DFT results

compound; system; theory; remark; singlet–triplet splitting ΔEST (singlet minus triplet, no ZPE) [eV]
gaseous Si(vinyl)⁻; triplet, anion of: vinylsilicon; PBE0-D3(BJ)//ωB97X-D3(BJ); the singlet is spin-contaminated, so the true gap is probably about twice this; 0.19
gaseous Co(CO)4⁺; triplet, cation of: tetracarbonylcobalt; r2SCAN-D4//ωB97X-D3(BJ); a ground state's spin is unsure; 0.02